Computed values

AM05 gives In3PAsSb [Imm2] (+0.75% biaxial strain in the (100) plane) a strain-induced change in total energy of 1.001 meV per atom and an average in-plane stress (tensile positive) of 0.723 GPa.

PET-OMAD-S (machine-learned potential) predicts that zinc oxide (+1% [0001] uniaxial strain) has a strain-induced change in total energy of 0.473 meV per atom and a uniaxial stress (tension positive) of 1.346 GPa.

SevenNet-0 (machine-learned potential) gives Al2In2NAs3 [Pm, #6] (-2.4% [100] uniaxial strain) a strain-induced change in total energy of 1.255 meV per atom and a uniaxial stress (tension positive) of -0.723 GPa.

PET-MAD-S 1.6 (machine-learned potential) predicts that NbTaY2O8 [P-4m2, #115] (ε_biax = -1.5% in the (100) plane) has a strain-induced change in total energy of 6.734 meV per atom and an average in-plane stress (tensile positive) of -5.008 GPa.

PBE+D3(BJ) predicts that ordered In0.5Ga0.5S [P-6m2, #187] (ε_biax = +3% in the (0001) plane) has a strain-induced change in total energy of 12.96 meV per atom and an average in-plane stress (tensile positive) of 2.855 GPa.

MACE-MPA-0 (machine-learned potential) gives ordered Hf0.2Ti0.8N [I4/m, #87] (+2% [001] uniaxial strain) a strain-induced change in total energy of 5.598 meV per atom and a uniaxial stress (tension positive) of 8.553 GPa.

optB88-vdW gives ordered Si0.5Sn0.5 [P63mc, #186] (under biaxial strain of +1% in the (0001) plane, other dimensions fixed) a strain-induced change in total energy of 2.358 meV per atom and an average in-plane stress (tensile positive) of 1.180 GPa.

DFT (PBEsol) gives BaSrZr2O6 [Amm2] (-2.4% uniaxial strain along [001]) a strain-induced change in total energy of 5.224 meV per atom and a uniaxial stress (tension positive) of -4.826 GPa.